Calculated properties

Ti2PtSiGe [Pmc21] by HSE06 hybrid DFT → computed bandgap energy 0.00 eV
zircon-type ScAsO4(110) surface [I41/amd], thickness t = 7.1 Å by DFT-LDA → ionization potential (IP) 8.01 eV
Cu11Sb3 [Pm], point defect Pd_Cu (site 6 of 6), site fraction 1/22 by rev-vdW-DF2 (remark: doubtful: it includes the strain energy of another functional's geometry) → substitutional energy -0.60 eV
CaSiN2 [Pna21], point defect Ge_N (site 2 of 2), site fraction 1/16 by r2SCAN meta-GGA → M_tot per cell 1 Bohr magnetons, largest local magnetic moment (spin contribution) 0.259 Bohr magnetons
HgPb2Br4 [C2/m], (110) surface, 4.2 Å film by r2SCAN meta-GGA → computed bandgap energy 2.89 eV
CaRb2Cl2I2(100) surface [I4/mmm], thickness t = 5.3 Å by HSEsol → ionization potential (IP) 6.53 eV
VZnO3(010) surface [Cmcm], thickness t = 20.3 Å by HSE06 hybrid DFT → electron affinity χ 3.83 eV
CdSiPAs [Cc], point defect Tl_Cd, site fraction 1/8 by r2SCAN meta-GGA → cell length a 8.269 Å, lattice parameter b 8.297 Å, c 6.683 Å, average bond length at the dopant site (4 nearest neighbors) 2.731 Å, volumetric strain based on volume per atom 1.143 %
ordered GeSb2Se0.5Te3.5 [Cm], point defect Ti_Sb (site 1 of 4), site fraction 1/12 by r²SCAN+rVV10 → cell length a 7.265 Å, lattice parameter b 4.195 Å, c 27.89 Å, average bond length at the dopant site (6 nearest neighbors) 2.867 Å, volumetric strain based on volume per atom -0.764 %
CrBaO4 [I41/a], point defect W_Cr, site fraction 1/10 by HSE06 hybrid DFT (remark: doubtful: two programs disagree under PBEsol) → substitutional energy -2.64 eV
TaSn3S2Se6 [P3m1], neutral S vacancy (next to 3 Ta), 36-atom cell, from the pure elements by HSE06+D3(BJ) (remark: doubtful: it includes the strain energy of another functional's geometry) → formation energy E_f 2.97 eV
GaNiV4 [Cmmm] by PBEsol+DMFT → largest screened d-shell local moment in the paramagnetic phase 0.216 Bohr magnetons, largest instantaneous d-shell magnetic moment 1.883 Bohr magnetons, mass enhancement factor 1.286
Sc2PTe2 [R-3m], 2D sheet, thickness 1 layer by HSE06+D3(BJ) → density of states N(E) averaged over approximately EF ± 0.2 eV 0.373 states/eV per atom
Zr4Zn3Al [P4/mmm], neutral B interstitial, 32-atom cell, from the pure elements by r2SCAN meta-GGA → formation energy E_f 0.05 eV
Ag2MgSiTe3S [Cm] by DFT (PBEsol) → polycrystalline shear wave velocity 1.685 km s⁻¹, Debye temperature from elastic constants 186.7 K
GaZn7Ca2 [P-4m2] by DFT (PBEsol) → density of states N(E) averaged over approximately EF ± 0.4 eV 0.437 states/eV per atom
alpha-Pd3Nb, point defect Cd_Nb, site fraction 1/9 by DFT (PBEsol) → density of states N(E) averaged over approximately EF ± 0.4 eV 0.515 states/eV per atom
CuNi4Co3 [P2/m] by r²SCAN+rVV10 → density of states N(E) averaged over approximately EF ± 0.4 eV 0.968 states/eV per atom, spin polarization around the Fermi energy -74.64 %, largest local magnetic moment (spin contribution) 1.980 Bohr magnetons
Fe4LuGe2, (100)-oriented film, t ≈ 10 Å, outermost Ge atoms replaced with Si by HSE06 hybrid DFT → magnetic moment per atom 1.48 μB/atom
Ca2GaAl [Cmcm] by HSE06 hybrid DFT → density of states N(E) averaged over approximately EF ± 0.4 eV 0.460 states/eV per atom
Sr3Au3Al2 [P21/m] by r2SCAN meta-GGA → density of states N(E) averaged over approximately EF ± 0.4 eV 0.553 states/eV per atom
RuBa3N3 [P63/m], point defect Va_N×, 28-atom supercell by HSE06 hybrid DFT (remark: doubtful: the cells may be in different spin or electronic states, so their differences needn't come from the stated change) → density of states N(E) averaged over approximately EF ± 0.4 eV 0.458 states/eV per atom
Hf4PdCu [P4/mmm], neutral Pd-on-Cu antisite, 54-atom cell, from the pure elements by DFT (PBEsol) → formation energy E_f -1.04 eV
ordered Sn0.6Ge0.4Se2 [P-3m1], point defect Ge_Se× (site 1 of 5), relative to the pure elements, supercell of 45 atoms by MACE-MPA-0 (machine-learned potential) (remark: doubtful: it includes the strain energy of another functional's geometry) → formation energy E_f 1.25 eV